Within transition-state theory on r2SCAN+rVV10, the reaction O-[C3H9Si]* + ZrCp(NMe2)3 → O-Zr(C5H5)(NMe2)2* + [C3H9Si]NMe2 (ZrCp(NMe2)3 = (cyclopentadienyl)tris(dimethylamido)zirconium) at a full inhibitor layer of (dimethylamino)trimethylsilane (bound by SiMe3(NMe2) + H* → SiC3H9* + C2H7N; 2.5 per nm²), less one molecule per cell, on OH-terminated amorphous HfO2 (6.7 OH nm⁻²) (1.19 nm² surface unit cell, gas-phase pressure of 10 Pa) (remark: not checked against measurements; from a constrained structure, not a true saddle; one patch of a glass that a learned potential made; with estimated vibrations) is found to have a log10 of the prefactor of the reaction from the adsorbed state in s⁻¹ at 250 °C of 9.1 and a log10 of the rate constant from the adsorbed state in s⁻¹ at 250 °C of -7.3.
Within transition-state theory on r2SCAN+rVV10, the reaction [C2H3O2]* + Ru(acac)3 → acac* + [C2H3O2]Ru(acac)2* (Ru(acac)3 = tris(acetylacetonato)ruthenium) at a full inhibitor layer of acetic acid (bound by AcOH → C2H3O2* + ½ H2; 7.6 per nm²), less one molecule per cell, on clean Ru(0001) (1.57 nm² surface unit cell, gas-phase pressure of 10 Pa) (remark: not checked against measurements; from a constrained structure, not a true saddle; its electronic state is in doubt; with estimated vibrations) is found to have a log10 of the prefactor of the reaction from the adsorbed state in s⁻¹ at 250 °C of 8.6 and a log10 of the rate constant from the adsorbed state in s⁻¹ at 250 °C of -45.0.